Calculated properties

Q: What does r²SCAN-D4/SMD//B3LYP-D4 give for the aqueous reaction Si(NHSiH₃)(NH₂)₂-NHSiH₃ + HF₂⁻ (Si–N scission, SiN_x cluster model) (3 further explicit waters, etchant at 1 mol/L, associative path) (remark: this method missed its lab check; in ωB97M-V/SMD it lies below a neighboring minimum, so is no barrier from that side)?
A: The Gibbs free energy of TS3 (H transfer) relative to the separated reactants at 25 °C is 23.9 kJ/mol.

Task: estimate the ωB97M-V/C-PCM//B3LYP-D4 result for the aqueous cleavage of the Si-N bond of Si(OH)3-NH2 (a cluster model of silicon nitride) by OH⁻ (4 further explicit waters, etchant at 1 mol/L, associative path) (remark: this method missed its lab check; in ωB97M-V/SMD it lies below a neighboring minimum, so is no barrier from that side).
Answer: Gibbs free energy of TS3 (H transfer) relative to the separated reactants at 25 °C 3.3 kJ/mol